DFT results

C12H12Br2CdN2O2 (P-1, no. 2), C monovacancy, site 2i at 0.41 0.83 0.52
functional: HSE06
charge-state transition level (+/0) referenced to the VBM: 0.05 eV
charge-state transition level (+/0) under the CBM: 3.43 eV

CaY2S4 (Pnma), Li on Ca's site
functional: DD-RSH-CAM
charge-state transition level (+/-) referenced to the VBM: 0.66 eV
charge-state transition level (+/-) under the CBM: 2.32 eV

Cu10Te4S13 (Cm, no. 8), Mg dopant on a Cu site, site 4b at 0.21 0.25 0.5
functional: r2SCAN with HSE06 band edges
remark: further charges may be stable
charge-state transition level (+/0) referenced to the VBM: 1.18 eV
charge-state transition level (+/0) under the CBM: 0.07 eV

maricite-type AgMgVO4, Li dopant on a Mg site
functional: r2SCAN with HSE06 band edges
remark: further charges may be stable
charge-state transition level (0/-) referenced to the VBM: 0.76 eV
charge-state transition level (0/-) under the CBM: 3.05 eV